{"formula": "GaCl3 adsorbed on bare Co(0001)", "case": "coverage 1.19 per nm², intact", "xc": "rev-vdW-DF2", "remark": "at best metastable, as a reacted form is lower in r2SCAN+rVV10", "shortest bond from adsorbate Ga to surface Co [Å]": 2.25}
{"formula": "GaN", "case": "As-on-N substitution next to an As-on-N substitution, charge 0, atom: Ga with 2 N at 1.91 Å and 2 As at 2.25 to 2.26 Å, 2.3 Å from the defect", "xc": "HSE06 ΔSCF on r2SCAN geometries", "remark": "such values missed their lab check, which had only other elements", "Ga 2p core-level shift relative to the perfect crystal [eV]": -0.33}